* freestanding anatase (I41/amd) TiO$_2$ (110) slab with 12 cation layers, HF uptake: 1 per 25 Å² per face: HSE06 on r2SCAN+rVV10 geometries (remark: this method missed its lab check; sensitive to the arrangement of H; the k-mesh can miss a band edge) ionisation energy (from the bulk band edge, mean of both faces) 10.07 eV
* the gas-phase protolysis InCp + HI → InI + CpH: ωB97X-D3(BJ) In-C distance (reacting bond in the first reactant) 2.59 Å, In-C Mayer bond order (reacting bond in the first reactant) 1.35, Hirshfeld charge on the In in the first reactant 0.23 e, H-I distance (reacting bond in the second reactant) 1.61 Å, H-I Mayer bond order (reacting bond in the second reactant) 0.99
* Si2=N• dangling bond near the Si$_3$N$_4$/polar Al$_{0.25}$Ga$_{0.75}$N interfaces, 1.8 Å into the amorphous Si3N4 from interface 2, the N face, (000-1), of Al0.25Ga0.75N against Si3N4, total charge 0, reaction: N• + H2 → N-H + H: RPBE (remark: one path at one site in one model; not checked against measurements) reaction energy from separated reactants to separated products 0.16 eV
* hydroxylated (0001) surface of α-Al$_2$O$_3$ with a bridging OH density of 15.3 nm⁻², C atom (bonded to 2 H, O and C; one of 5 alike) of intact adsorbed Nb(OEt)5, surface coverage 0.73 nm⁻²: r2SCAN ΔSCF on r2SCAN+rVV10 geometries (remark: not checked against measurements) core-level C 1s binding-energy shift (relative to C bonded to 2 H, O and C in gaseous Nb(OEt)5) -0.84 eV, initial-state part of the C 1s shift (relative to C bonded to 2 H, O and C in gaseous Nb(OEt)5) -0.10 eV, final-state (screening) part of the C 1s shift (relative to C bonded to 2 H, O and C in gaseous Nb(OEt)5) -0.74 eV
* amorphous GeS2, reaction S-S + HCl → S-Cl + H-S of one molecule with one S-S bond, at one 2.06 Å bond picked as typical, with the attacked S bonded to 1 S and 1 Ge, and the leaving S to 1 S and 1 Ge at an angle of 95° to the bond: r2SCAN+rVV10 (remark: a learned potential made the glass; other bonds change too; the highest of 2 saddles) zero-point correction to the transition-state energy (relative to the free gas and the empty glass) 0.00 eV
* a-SiO$_2$ surface at a coverage of 4.1 OH/nm², band of the Hf-O stretch of OH bonded to Hf (one mode per cell) at the reacting site after the step (O)2Hf(NEtMe)2* + H2O → (O)2Hf(NEtMe)(OH)* + HNEtMe (earlier: Hf(NEtMe)4 binds at O-H and loses NEtMe as HNEtMe, then the grafted group loses NEtMe as HNEtMe to another O-H), slab model with a cell area of 1.5 nm²: PBEsol (remark: not checked against measurements; one small patch, and a learned potential made the glass; the product may have lower forms; less sure, as it couples to atoms that were held) infrared intensity (per cell, field normal to the surface) 67 km/mol
* zinc-blende InP, Se–H complex (Se$_\text{P}$–H$_\text{i}$), charge 0, C3v symmetry, local vibrational mode: the highest of 2 found about its light atoms, mainly a stretch of In-H: r2SCAN (remark: rough, as the stretch pulls hard on its neighbours) isotope shift of the harmonic wavenumber (D in place of the defect's H) -385.4 cm-1, harmonic H/D wavenumber ratio (D in place of the defect's H) 1.409
* Ti2CN in I41/amd, F trapped at a vacancy of Ti, F next to 5 Ti and 1 C, host C displaced off the lattice sites, including the vacancy's formation, F taken from F2 gas, removed Ti referred to the pure element: PBEsol on rescaled r2SCAN geometries (remark: not checked against measurements) solution energy (without zero-point energy) 2.72 eV, solution energy (with zero-point energy from r2SCAN) 2.74 eV
* one molecule of NO on freestanding holey graphene with one carbon hexagon removed and the 6 C atoms bordering the hole exchanged for O, at the transition state for permeation: r2SCAN+rVV10 distance of its centre of mass from the sheet's mid-plane 0.59 Å, lateral distance of its centre of mass from the defect's centre 0.00 Å, angle between the line from the molecule's N to its O and the normal that points away from the sheet 0 degrees, Bader charge of the molecule -0.01 e, shortest distance from the molecule's N to the sheet's O 2.83 Å, N-O bond length in the molecule 1.159 Å
* Si(OH)$_3$–GeH$_3$ + H$_3$O⁺(aq) (Si–Ge acid hydrolysis, SiGe cluster model), 1 M etchant, 3 more waters treated explicitly, associative channel: r2SCAN-D4/SMD//B3LYP-D4 (remark: this method missed its lab check; probably too high, as the hydronium must stay beside the bond; ωB97M-V's barriers for Ge and SiGe are far above those from measured etch rates) Gibbs energy barrier at 25 °C (largest rise from the reactants or any minimum reached first) 117.4 kJ/mol, log10 of the Eyring rate per bond in s⁻¹ (25 °C, 1 mol/L of etchant) -7.8
* HfZrO$_4$ in Pc, Mg–W complex (Mg$_\text{Hf}$–W$_\text{Hf}$), polar orthorhombic phase, Hf and Zr in alternate (001) planes, charge +1, spin 1/2, about C1 symmetry, nucleus: O with 1 Mg at 2.10 Å, 1 Hf at 2.28 Å and 1 Zr at 2.28 Å, with the most spin: r2SCAN on HSE06 geometries (remark: in a test radical the isotropic part was over 25% off the all-electron value) isotropic ¹⁷O hyperfine coupling a -97.7 MHz, axial ¹⁷O hyperfine coupling b (A∥ = a + 2b) -121 MHz
* monoclinic ZrO2 in P21/c, C on O's site, on the O site with 3 Zr neighbours at a mean 2.09 Å, net spin 1 μB at charge +5 and 0 μB at charge +4, in a metastable form at charge +5: HISS (remark: it has rearranged away from the named sites; one charge is never the lowest (negative U); such values missed their lab check) relaxation energy (charge +5, from the geometry of charge +4) 2.40 eV, relaxation energy (charge +4, from the geometry of charge +5) 1.85 eV
* amorphous Ga-Zn oxide (Ga:Zn = 5:1), Zn atom (bonded to 5 O; to 4 O without the defect; 3.73 Å from the defect) at an O vacancy with one H 2.9 Å away (charge -1; as H on metal; the missing O was bonded to 3 Ga; the metals nearest to the vacant site are Ga at 1.5 Å, Ga at 1.6 Å, Ga at 2.1 Å, Ga at 3.1 Å and Ga at 3.5 Å): r2SCAN (remark: not checked against measurements; a learned potential made the glass; metals trap two of the electrons; without the cell's charged background, about 0.2 eV higher per unit of positive charge; with the core hole its sign may differ) initial-state Zn 1s binding-energy shift (relative to its element's mean in the defect-free film) -0.26 eV, initial-state Zn 1s binding-energy shift (relative to the same atom without the defect) -0.16 eV
* In-Ga-Zn oxide (amorphous, 3:1:1 metal atomic ratio), In atom (bonded to 5 O; 2.72 Å from the defect) at interstitial H (charge -1; as a hydroxyl; nearest metals In at 2.3 Å, Zn at 2.3 Å, Zn at 2.6 Å, In at 2.7 Å and In at 2.8 Å): r2SCAN (remark: not checked against measurements; a learned potential made the glass; it may ionize in a larger cell; metals trap two of the electrons, and in HSE06 such forms are almost never as stable as charge +1; without the cell's charged background, about 0.2 eV higher per unit of positive charge; with the core hole its sign may differ) initial-state In 1s binding-energy shift (relative to its element's mean in the defect-free film) -0.01 eV, initial-state In 1s binding-energy shift (relative to the same atom without the defect) -0.18 eV
* Si$_2$CN$_4$ in Aea2, C-site Nb (Nb$_\text{C}$): r2SCAN Bader charge of the Nb atom (defect charge +2) 2.36 e, Bader charge of the Nb atom (defect charge +1) 2.28 e, Bader charge of the Nb atom (defect charge 0) 2.25 e, Bader charge of the Nb atom (defect charge -1) 2.26 e, Bader charge of the Nb atom (defect charge -2) 2.26 e, Bader charge of the Nb atom (defect charge -3) 2.22 e
* wurtzite CdS (P63mc) with In on 2.78% of the Cd sites (5.5×10²⁰ cm⁻³), periodic array of neutral dopants, at the undoped r2SCAN+rVV10 lattice, no spin-orbit coupling: r2SCAN (remark: not checked against measurements) dopant scattering potential for electrons (rms matrix element times cell volume, between states 0.47 Å⁻¹ apart and 0.85 eV from the band edge) 180 eV Å³
* W in Pm$\bar{3}$n, Rh dissolved: r2SCAN (remark: this method missed its lab check) equilibrium activation energy of diffusion as an interstitial, from its most stable site 7.27 eV
* HF$_2$⁻ attack, with NH$_4$⁺, on the Si-Si bond of SiHF-Si in water, at an edge site of a ten-atom Si cluster capped with H that models a Si(100) surface, extra explicit H2O: 3, etchant: 1 mol/L, preassociated, mechanism: associative: ωB97M-V/SMD//B3LYP-D4 (remark: this method missed its lab check) gas-phase electronic part of the Gibbs energy barrier at 25 °C 29.9 kJ/mol, continuum solvation part of the Gibbs energy barrier at 25 °C -16.7 kJ/mol, zero-point part of the Gibbs energy barrier at 25 °C -3.9 kJ/mol, thermal enthalpy part of the Gibbs energy barrier at 25 °C 2.0 kJ/mol, entropic (-TΔS) part of the Gibbs energy barrier at 25 °C 47.8 kJ/mol
* Ta$_2$C in P$\bar{3}$m1, Li diffusing interstitially: r2SCAN Bader charge of Li (in the lowest state) 0.74 e, magnetic moment of Li (in the lowest state) 0 μB, relaxation volume (in the lowest state) 9.0 Å³, shortest Li-Ta distance (in the lowest state) 2.29 Å, shortest Li-C distance (in the lowest state) 2.43 Å
* In-Ga-Zn oxide (amorphous, 1:3:6 metal atomic ratio), O atom (bonded to 4 Zn; 3.72 Å from the defect) at an O vacancy holding one H (charge +1; as H on metal; the missing O was bonded to 2 Ga and 1 Zn; nearest metals Ga at 1.8 Å, Ga at 1.8 Å, Zn at 2.6 Å, Zn at 3.2 Å and Ga at 3.4 Å): r2SCAN (remark: not checked against measurements; a learned potential made the glass; without the cell's charged background, about 0.2 eV higher per unit of positive charge; with the core hole its sign may differ) initial-state O 1s binding-energy shift (relative to its element's mean in the defect-free film) 0.32 eV, initial-state O 1s binding-energy shift (relative to the same atom without the defect) 0.15 eV
* tungsten substituting for Al at the Σ11 (113)[1$\bar{1}$0] symmetric tilt grain boundary in L1₂ Al$_3$Sc, number of solute atoms per unit GB area = 1.81 nm⁻²: PBEsol + Landauer transport (remark: the same calculation in r2SCAN missed its lab check on pure metals' clean boundaries; may not be converged) specific resistance added to the clean boundary's -0.14 fΩ m², specific resistance 1.57 fΩ m², mean electron reflection probability 47.4 %, Landauer conductance per area 0.3023 ×10¹⁵ S/m²
* a C dangling bond (backed by three Si) with added S near the interface of SiO2 on the polar faces of 4H-SiC, 1.0 Å into the 4H-SiC from interface 2, the C face, (000-1), of 4H-SiC against SiO2: HSE06 (remark: one site in one model; a lower structure may be missing; this method missed its lab check) transition level above valence band of 4H-SiC (+1/0) 0.57 eV, transition level above valence band of 4H-SiC (0/-1) 1.61 eV
* Ga$_2$O$_3$ in the amorphous state, O atom (neighbours Ga at 1.84 Å (which has 4 O), Ga at 1.94 Å (6 O), Ga at 2.02 Å (6 O), Ga at 2.22 Å (5 O)), no defects, quench #8, broadening = 1 eV, energy calibrated to expt. ZnO peak: LAK with a full core hole on r2SCAN geometries (remark: not checked against measurements; a learned potential made the glass) peak cross-section of the O K-edge absorption (1st of 2 peaks) 1.44 Mb, peak cross-section of the O K-edge absorption (2nd of 2 peaks) 0.78 Mb
* the gas-phase insertion GeH4 + SiHCl → GeH3SiH2Cl: transition-state theory with Eckart tunneling on PBE0-D3(BJ)//ωB97X-D3(BJ) (remark: the same calculation in ωB97M-V missed its lab check on rates; a lower saddle may exist; may be far slower at low pressure) log10 of the rate constant in cm³ molecule⁻¹ s⁻¹ (100 °C, high-pressure limit) -11.6, log10 of the rate constant in cm³ molecule⁻¹ s⁻¹ (200 °C, high-pressure limit) -11.9, log10 of the rate constant in cm³ molecule⁻¹ s⁻¹ (300 °C, high-pressure limit) -12.0, log10 of the rate constant in cm³ molecule⁻¹ s⁻¹ (400 °C, high-pressure limit) -12.0
* TaN in Fm-3m, free-standing 0.88 nm thick (100) film, 4 atomic layers: PBEsol on rescaled r2SCAN geometries (remark: not checked against measurements) excess energy over the bulk crystal (0 K) 0.175 eV/atom, excess energy per nominal surface area (0 K) 1.17 J/m²
* β-ZrF$_4$(100) decorated with a single ZrF$_4$ unit, reaction Zr* + 4 F* + 4 CH3OH(g) → Zr(OCH3)4(g) + 4 HF(g) at the added Zr atom (originally bonded to 6 F), in-plane supercell area: 1.54 nm2: ωB97M-V//r2SCAN+rVV10 (remark: r2SCAN+rVV10 missed its lab check on which materials etch) overall reaction energy per atom removed 3.89 eV
* single nitrogen vacancy close to the hBN/1L WSe$_2$ heterointerface, 1.9 Å into the h-BN from interface 1, at a site bonded to 3 B: HSE06+D3(BJ) (remark: one site in one model) net spin moment (charge state -1) 0.00 μB, shortest distance across the vacancy, B-B (charge state -1) 2.06 Å, largest Hirshfeld spin of one atom, on B (charge state -1) -0.10 μB
* In-Ga-Zn oxide (amorphous, 1:1:4 metal atomic ratio), O atom (bonded to 1 In and 3 Zn; 2.95 Å from the defect) at an O vacancy holding one H (charge -1; as H on metal; the missing O was bonded to 1 Ga and 2 Zn; nearest metals Ga at 1.6 Å, Zn at 1.7 Å, Zn at 2.3 Å, Zn at 3.1 Å and Zn at 3.2 Å): r2SCAN (remark: not checked against measurements; a learned potential made the glass; metals trap two of the electrons, and in HSE06 such forms are almost never as stable as charge +1; without the cell's charged background, about 0.2 eV higher per unit of positive charge; with the core hole its sign may differ) initial-state O 1s binding-energy shift (relative to its element's mean in the defect-free film) 0.28 eV, initial-state O 1s binding-energy shift (relative to the same atom without the defect) -0.01 eV
* Ta(110) (clean surface), ordered monolayer of the thiol C11H22S (R-SH → RS* + ½ H2, R = undec-10-enyl), areal density 4.35 nm⁻², 1-molecule supercell: optB88-vdW on rev-vdW-DF2 geometries (remark: not checked against measurements) reaction energy per molecule (from the uncoated surface and the gas, negative if favourable) -3.84 eV
* InAl7N8 in Cm, Pt on In's site, an ordered alloy: DD-RSH-CAM zero phonon line (hole capture at charge -1) 3.29 eV, relaxation energy (hole capture at charge -1) 0.75 eV, mean phonon energy (hole capture at charge -1) 65 meV, lower bound on the Huang Rhys factor (hole capture at charge -1) 11.4, classical barrier to nonradiative capture (hole capture at charge -1) 2.16 eV, emission peak if radiative (hole capture at charge -1) 2.54 eV
* otherwise uncovered AlN(11$\bar{2}$0), reaction H2O(g) + Cl* → OH* + HCl(g) (exchange with a surface group; the molecule's H atom bonds to the surface group's Cl atom, and the rest of the molecule stays on the surface) at a surface Al atom, an adjacent nitrogen terminated by hydrogen, lateral cell area 1.07 nm²: HSE06-D3(BJ)//r2SCAN+rVV10 (remark: its k-points omit Γ, so the gap may be too wide) computed gap of the thin slab with its surface states (before the step) 4.35 eV, highest occupied level of the slab (before the step, relative to vacuum) -6.75 eV, lowest unoccupied level of the slab (before the step, relative to vacuum) -2.40 eV, computed gap of the thin slab with its surface states (after the step, with any gaseous product gone) 4.33 eV, highest occupied level of the slab (after the step, with any gaseous product gone, relative to vacuum) -6.59 eV, lowest unoccupied level of the slab (after the step, with any gaseous product gone, relative to vacuum) -2.25 eV
* 5-fold site of α-AlF$_3$(01$\bar{1}$2), reaction Al* + NMe3(g) → Al(NMe3)* at a top Al atom (originally bonded to 5 F), in-plane supercell area: 1.92 nm2: RPBE//r2SCAN+rVV10 (remark: not checked against measurements) reaction energy of the ligand's uptake -0.36 eV